Compound & Space group & Method & Remark & Formation energy [eV/atom] \\
\hline
NaTlFe2S4 & Cm & PET-OMat-S (machine-learned potential) & not the ground state & -0.53 \\
TaTiRh₄Al₆ & I4/mmm & DFT (PBEsol) & - & -0.83 \\
Ba₂SrRuS₆ & I4/m & DFT (PBEsol) & - & -1.23 \\
LaZnGa₃ & I4mm & DFT (PBEsol) & - & -0.55 \\
CSi₅ & P2/m & r2SCAN meta-GGA & - & 0.26 \\
Ta₂RuCu & Cmmm & DFT-LDA & - & -0.07 \\
Fe₃PtNi₂ & P3m1 & LAK & doubtful: it includes the strain energy of another functional's geometry & -0.01 \\
WAl₅ & P6₃22 & DFT-LDA & doubtful: it includes the strain energy of another functional's geometry & -0.17 \\